Computed values

Crystal	Case	Theory	Remark	Result
a shorted capacitor of wurtzite GaN (0001) between Co(0001) electrodes	8 cation planes thick, hcp Co strained to fit the film, abrupt single-domain model	PBEsol with a finer k-mesh on r²SCAN+rVV10 geometries	the same calculation in r2SCAN+rVV10 missed its lab check; an electrode reconstructed; includes any change in the interface's bonding	n-type Schottky barrier for P away from the electrode relative to P toward it -0.44 eV
fluorinated α-Al2O3(0001) with 15.3 F/nm²	reaction Al* + 3 F* + 3 Hacac(g) → Al vacancy + Al(acac)3(g) + 3 HF(g) at a top Al atom (originally bonded to 3 O and 3 F), cell area 1.37 nm²	r²SCAN+rVV10	this method missed its lab check on which materials etch	overall reaction energy per removed atom 3.64 eV